[r2SCAN with HSE06 band edges + a polaron self-interaction correction] polar orthorhombic zirconia, Ca_Zr defect (remark: a charge may not be stable; such peaks were too low in GaN): emission peak if radiative (electron capture at charge -1) = 3.37 eV
[r2SCAN + Boltzmann transport with a constant mean free path] SrAg (space group Pnma), r2SCAN structure, axes b < c < a (remark: not checked against measurements): transverse orbital magnetoresistance Δρ/ρ (averaged over three axes, with field times mean free path at 100 T nm) = 2.9 %, transverse orbital magnetoresistance Δρ/ρ (averaged over three axes, with field times mean free path at 1000 T nm) = 57 %, longitudinal orbital magnetoresistance Δρ/ρ (averaged over three axes, with field times mean free path at 100 T nm) = 1.2 %, longitudinal orbital magnetoresistance Δρ/ρ (averaged over three axes, with field times mean free path at 1000 T nm) = 21 %
[rev-vdW-DF2] CHC adsorbed on Ru(0001) precovered with 3.9 O per nm², 1.02 nm² cell (remark: this method missed its lab check on clean surfaces): formation energy (against CH4(g) and H2(g)) = 2.49 eV, change in adsorption energy from the clean surface (positive if weaker) = 0.65 eV
[r2SCAN+rVV10//rev-vdW-DF2] reaction Rh(hfac)(CO)2(g) + 4 H2(g) → Rh(s) + 3/2 CF3CHO(g) + 5/2 CO(g) + 3/2 CH4(g) + 3/2 HF(g), hfac: hexafluoroacetylacetonate (remark: this method missed its lab check, putting depositions too far uphill): electronic reaction energy = 0.02 eV, reaction free energy with each gas at 1 bar (200 °C) = -1.64 eV, reaction free energy with each gas at 1 bar (300 °C) = -2.05 eV, reaction free energy with each gas at 1 bar (400 °C) = -2.45 eV
[HSE06 on r2SCAN geometries] amorphous In-Ga-Zn-O (In:Ga:Zn = 2:1:1), O atom (bonded to 1 In, 2 Ga and 1 Zn; to 2 Ga and 1 Zn without the defect; 3.95 Å from the defect) at an O vacancy holding two H (charge 0; as two H on metals; the missing O was bonded to 4 In; nearest metals In at 1.9 Å, In at 2.4 Å, In at 2.6 Å, In at 3.5 Å and In at 3.6 Å) (remark: such values missed their lab check; a learned potential made the glass; includes a lasting rearrangement of the glass): quadrupole coupling C_Q of ¹⁷O = 2.90 MHz
[r2SCAN meta-GGA] a-In-Ga-O (cation ratio In:Ga = 1:1), Ga atom (neighbours O at 1.86, 1.88, 1.90, 1.98 and 1.98 Å; nearest metal Ga at 2.88 Å; 3.92 Å from the defect) at an O vacancy (charge +2; the missing O was bonded to 2 In and 1 Ga; nearest metals In at 2.1 Å, In at 2.7 Å, Ga at 3.0 Å, Ga at 3.1 Å and Ga at 3.2 Å) (remark: not checked against measurements; a learned potential made the glass; includes a lasting rearrangement of the glass; without the cell's charged background, about 0.2 eV higher per unit of positive charge; with the core hole its sign may differ): initial-state Ga 1s binding-energy shift (relative to its element's mean in the defect-free film) = -0.36 eV, initial-state Ga 1s binding-energy shift (relative to the same atom without the defect) = -0.23 eV
[RPBE//rev-vdW-DF2] reaction Ti(N(CH3)2)3Cp(g) + 4 AlH3(N(CH3)3)(g) → Al3Ti(s) + AlCp(g) + 4 N(CH3)3(g) + 3 HN(CH3)2(g) + 9/2 H2(g) (remark: this method missed its lab check, putting depositions too far uphill): electronic reaction energy = -0.41 eV, reaction free energy with each gas at 1 bar (200 °C) = -5.08 eV, reaction free energy with each gas at 1 bar (300 °C) = -6.04 eV, reaction free energy with each gas at 1 bar (400 °C) = -7.00 eV
[DD-PBE0 on HSE06 geometries] alpha-quartz silica (space group P3221), V_Si-H_i pair, charge 0, spin 1/2, about C1 symmetry: net spin on all the H atoms = 0.00 electrons, net spin on all the O atoms = 1.00 electrons, net spin on all the Si atoms = 0.00 electrons
[r2SCAN meta-GGA] Σ13 (510)[001] symmetric tilt grain boundary in θ-CuAl2 (remark: a lower structure may exist): radius of the largest interstitial hole, to the nearest nucleus = 2.18 Å
[r2SCAN+rVV10] ferroelectric Pca21-phase ZrO2 with uncompensated V_O (6.25% of O sites), stress-free, Zr32O60 cell (remark: not checked against measurements): Hill bulk modulus = 190 GPa, Hill shear modulus = 102 GPa
[transition-state theory on HSE06-D3(BJ)//r2SCAN+rVV10] a-Si3N4 with 4.3 NH2/nm² and 4.3 NH/nm², reaction N-H* + Hf(NEtMe)4 → N-Hf(NEtMe)3* + HNEtMe (Hf(NEtMe)4 = tetrakis(ethylmethylamido)hafnium) at a full inhibitor layer of acetic acid (bound by AcOH + NH2* → C2H3O2* + NH3; 4.3 per nm²), 1.16 nm² cell, gas at 10 Pa (remark: not checked against measurements; crowded by its periodic images; its edge-sharing tetrahedra may be unusually reactive; one patch of a glass that a learned potential made; the slab has a lower form; with estimated vibrations): log10 of the net rate per site in s⁻¹, ignoring competing reactions (150 °C) = -20.6, log10 of the net rate per site in s⁻¹, ignoring competing reactions (250 °C) = -17.9, log10 of the net rate per site in s⁻¹, ignoring competing reactions (350 °C) = -16.1
[HSE06 on r2SCAN geometries] a-InGaZnO4 model prepared by cooling at 3 K/ps, Zn atom (bonded to 4 O; 3.04 Å from the defect) at interstitial H (charge -1; as H on metal; nearest metals In at 1.8 Å, Ga at 2.7 Å, Zn at 2.9 Å, Ga at 2.9 Å and In at 2.9 Å) (remark: such values missed their lab check; a learned potential made the glass; usually not the lowest form at this charge; includes a lasting rearrangement of the glass): quadrupole coupling C_Q of ⁶⁷Zn = 21.9 MHz
[ωB97M-V/SMD//B3LYP-D4] second transition state in the aqueous cleavage of the Si-Cl bond of Si(OH)3-Cl by acid hydrolysis with H3O⁺, 3 further explicit waters, etchant at 1 mol/L, associative path; at this point: Si-Cl breaks and H transfer: Si-Cl Wiberg bond order (bond to the leaving group) = 0.40, intrinsic atomic orbital charge on the central Si = 1.84 e, intrinsic atomic orbital charge on the leaving Cl = -0.67 e
[DFT (PBEsol)] Ba-substituted perovskite SrTiO3 (3 Ba on Sr sites per 4 formula units), lowest arrangement found, (001) film clamped to the lattice of SrRuO3, space group P4mm, pseudocubic axes a ≤ b (remark: the same calculation in r2SCAN+rVV10 missed its lab check; for one orientation of the dopants; the cell is polar, so this may be a frozen ferroelectric's response; r2SCAN+rVV10 missed a lab check of how strain shifts anatase's soft mode; omits the quantum motion that keeps real SrTiO3 non-polar): soft-mode frequency along a = 92 cm-1, soft-mode frequency along b = 92 cm-1, soft-mode frequency along c = 162 cm-1, soft-mode share of the ionic permittivity along a = 0.45, soft-mode share of the ionic permittivity along b = 0.45, soft-mode share of the ionic permittivity along c = 0.34
[PBE0-D3(BJ)//ωB97X-D3(BJ)] gaseous SiH3(OEt), name: ethoxysilane (remark: not checked against measurements): vertical ionization energy = 10.21 eV, adiabatic ionization energy = 9.73 eV
[LAK on r2SCAN geometries] a-Ga-Zn-O (cation ratio Ga:Zn = 1:2), O atom (bonded to 1 Ga and 2 Zn at 1.82 to 1.94 Å), defect-free, quenched sample 1 (remark: such values missed their lab check; a learned potential made the glass; the sign means little, as η is near 1): quadrupole coupling C_Q of ¹⁷O = -4.60 MHz
[r2SCAN meta-GGA] a-Ga-Zn-O (Ga:Zn = 5:1) containing an Cl_i defect, at a site where it rests at charge -1 as a chloride ion, with Cl bonded to Ga at 2.26 Å, Fermi level at the conduction band minimum, against ½Cl2 (remark: a learned potential made the glass; not checked against measurements; one site in one model; includes a lasting rearrangement of the glass): formation energy (charge -1) = -1.68 eV
[HSE06 ΔSCF on r2SCAN+rVV10 geometries] Si(100)-(2×1), with one H on each dimer atom, O atom (in C7H7O; bonded to C, and to Si of the surface) of reacted benzaldehyde (turned into C7H7O (with H from the slab, on Si)), coverage 0.85 per nm² (remark: its lab check passed, but had no case like this; other products may be lower): core-level O 1s binding energy (from the vacuum level of the adsorbate-free surface, calibrated to one measured line) = 536.24 eV
[r2SCAN meta-GGA] wurtzite GaN with Be on 16.7% of the cation sites and Sn on 16.7% of the cation sites, stress-free, one quasi-random Ga32Be8Sn8N48 cell, single domain (remark: the same calculation in r2SCAN+rVV10 missed its lab check): piezoelectric constant d33 = 3.1 pm/V, piezoelectric constant d31 = -1.5 pm/V, piezoelectric constant d15 = -2.6 pm/V, piezoelectric constant d33,f of a clamped film (along c) = 2.26 pm/V
[RPBE ΔSCF on r2SCAN+rVV10 geometries] O-covered Ir(111) (0.25 ML, fcc sites, 2×2), O atom (bonded to C; one of 4 alike) of intact adsorbed Mo(CO)6, coverage 0.98 per nm² (remark: its lab check passed, but had no case like this; partly dissociated, with a bond stretched by over 18%; at best metastable, as a reacted form is lower; a bond of the surface opens): core-level O 1s binding energy (from the Fermi level, calibrated to one measured line) = 532.46 eV
[a collision-limit estimate on CCSD(T)//PBE0-D3(BJ)] gas-phase reaction BF2Cl → BFCl + F (remark: not checked against measurements): log10 of an upper bound on the high-pressure rate constant in s⁻¹ (200 °C) = -59.6, log10 of an upper bound on the high-pressure rate constant in s⁻¹ (300 °C) = -46.1, log10 of an upper bound on the high-pressure rate constant in s⁻¹ (400 °C) = -36.7
[HSE06 on r2SCAN+rVV10 geometries] tetragonal (P42/nmc) HfO2 with Ca on 3.12% of the cation sites and compensating vacancies on 1.56% of the O sites, clamped to the polar phase's (001) plane at -3% biaxial strain, in its own lowest orientation, one quasi-random Hf31CaO63 cell (remark: not checked against measurements): computed band gap (counting any defect levels) = 5.68 eV
[r2SCAN+rVV10] clean Si0.5Ge0.5(100)-p(2×2) with buckled dimers, reaction GeH4 → GeH3* + H*, 1.22 nm² cell (remark: not checked against measurements; one random arrangement of the alloy): reaction energy (from the separated reactants to the adsorbed products) = -1.81 eV
[HSE06 hybrid DFT] monoclinic (P21/c) ZrO2 where Y and Sc occupy 6.25% and 6.25% of the cation sites and compensating vacancies occupy 3.12% of the O sites, stress-free, one quasi-random Zr28Y2Sc2O62 cell: mean static permittivity (at fixed strain) = 18.7, lowest principal static permittivity (at fixed strain) = 16.5, middle principal static permittivity (at fixed strain) = 19.2, highest principal static permittivity (at fixed strain) = 20.6